First-principles data

DFT (r2SCAN) predicts that chromium cobalt silicide (CrCoSi) (space group Pnma) has a calculated VBM–CBM gap of 0.4 eV.
r2SCAN+rVV10 predicts that iron silver selenide (Fe5AgSe2) (space group P4mm) has a net magnetic moment μ of 1.2 Bohr magnetons per atom.
DFT (r2SCAN) gives A15 V3Pt (space group Pm-3n) a formation enthalpy of -0.5 eV per atom.
the relaxation of a second structure type (r2SCAN) predicts that zinc-blende GeSi has an E_g(rock salt) − E_g(starting phase) at the DFT level of -0.78 eV and a relative volume change on going to the rocksalt phase of -17.3 %.
DFT (r2SCAN) predicts that Zn2MoO5 (space group Pnma) has a V/N of 13 Å³ per atom.
r2SCAN+U predicts that lithium manganese iron oxide (LiMnFeO3) (space group Cm) has a lowest energy among non-FM spin configurations, referenced to FM of -247 meV per magnetic atom.
a photovoltaic cell's simulation (drift-diffusion from r2SCAN+rVV10 and HSE06, with an input set by hand) predicts that Te2S4 (space group C2/m) (light: 520, lifetime: 1, gap: HSE06, bands: semilocal, shift: -0.15) (remark: with an input set by hand) has a monochromatic cell efficiency η at 520 nm of 46.7 %, an open-circuit voltage (V_OC) at a laser wavelength of 520 nm of 1.36 V, a J_sc/P_in (520 nm laser) of 413 mA/W and a J–V curve fill factor at a laser wavelength of 520 nm of 83 %.
DFT (r2SCAN) predicts that Mg3Cd2O5 (space group P2/m) has a V/N of 11 Å³ per atom.
DFT (r2SCAN) predicts that iron cobalt boride (Fe3CoB3) (space group Cmcm) has a V/N of 9 Å³ per atom.
r2SCANh gives sodium gallium hydride (NaGaH4) (space group P2_1/c) a formation enthalpy of 0.0 eV per atom.
DFT (r2SCAN) gives chromium silver germanide (CrAgGe2) (space group C2/m) a theoretical density of 7.60 g/cm3, a formation energy with respect to competing phases of 76 meV per atom, an energy of cohesion of 3.46 eV per atom and a N(E_F) of 0.21 per eV per atom.
r2SCAN+DMFT at 600 K with a fixed double counting, paramagnetic predicts that PrMn2GeSi (space group I4mm) (double counting: fixed, kelvin: 600) (remark: 4f levels left out; 4f moments left out) has a DMFT bandgap E_g in the PM phase of 0.0 eV and a highest DMFT-calculated instantaneous local moment along the quantization axis of 3.19 μ_B.
DFT (r2SCAN) predicts that manganese platinum germanide (Mn2PtGe) (space group P4/mmm) has a net magnetic moment μ of 0.0 Bohr magnetons per atom.
DFT (r2SCAN) predicts that the (20-21) surface of niobium nickel silicide (NbNiSi) (space group P-62m) (non-spin-polarized) has an electron work function of 4.4 eV.
DFT (r2SCAN) gives barium yttrium magnesium carbide (BaY2Mg2C3) (space group P-1) a formation energy with respect to competing phases of 61 meV per atom, an energy of cohesion of 4.83 eV per atom and a N(E_F) of 0.35 per eV per atom.
r2SCAN+rVV10 predicts that manganese tantalum telluride (MnTaTe2) (space group P3m1) has a V/N of 26 Å³ per atom.
DFT (r2SCAN) gives the (101) surface of GeO2 (space group P21/c) a surface energy of 1.6 J m-2.
r2SCAN+rVV10 gives AuCrGeTe5 (space group Pm) a theoretical density of 7.18 g/cm3, an energy of cohesion of 3.19 eV per atom and a N(E_F) of 0.185 per eV per atom.
r2SCAN+U predicts that Cu2GeSiO6 (space group Pmma) has a theoretical density of 4.56 g/cm3 and a formation energy with respect to competing phases of 28 meV per atom.
DFT (r2SCAN) gives Li3Sc4Cr3O6(CO3)6 (space group P-1) a V/N of 10 Å³ per atom.
hybrid DFT (HSE06) gives Sr8ON4 (space group F-43m) a calculated VBM–CBM gap of 0.8 eV.
r2SCAN+U predicts that Be4Al5V3O16 (space group Pm) (remark: the magnetic order is undecided) has a net magnetic moment μ of 0.1 Bohr magnetons per atom.
r2SCAN+U+rVV10 gives K2VO(SO4)2 (space group Cc) a V/N of 14 Å³ per atom.
r2SCAN+U predicts that zinc iron oxide (Zn3FeO4) (space group Pca2_1) has a theoretical density of 5.47 g/cm3 and a formation energy with respect to competing phases of 22 meV per atom.
In experiments on Sb2O5 (C2/c), the formation enthalpy is -230 kcal/mol (291 K). r2SCAN+rVV10 gives Sb2O5 (space group C2/c) a formation enthalpy of -1.5 eV per atom.
DFT (r2SCAN) gives barium aluminum tungsten nitride (Ba3AlWN5) (space group P2_1/c) a V/N of 18 Å³ per atom.
HSEsol gives barium zinc zirconium sulfide (Ba6Zn6ZrS14) (space group I4/mcm) a V/N of 24 Å³ per atom.
r2SCAN+U gives cesium iron titanium fluoride (CsFe3Ti3F22) (space group P1) (remark: the magnetic order is undecided) a net magnetic moment μ of 0.2 Bohr magnetons per atom.
r2SCAN+rVV10 gives K5NaHg3PbSn2 (space group Amm2) a V/N of 35 Å³ per atom.
DFT (r2SCAN) gives yttrium germanide (Y2Ge) (space group I4/mmm) a V/N of 26 Å³ per atom.
DFT (r2SCAN) gives the Mn-Ir-Pd compound Mn5Ir3Pd4 (space group P4/mmm) a net magnetic moment μ of 0.4 Bohr magnetons per atom.
r2SCAN+rVV10 gives Y2TaTe5 (space group P-1) (remark: the magnetic order is undecided) a max. atomic moment of 0.22 μ_B, a magnetization of 0.01 T, an absolute spin polarisation at the Fermi level of 8 % and a lowest energy among non-FM spin configurations, referenced to FM of 0.0 meV per magnetic atom.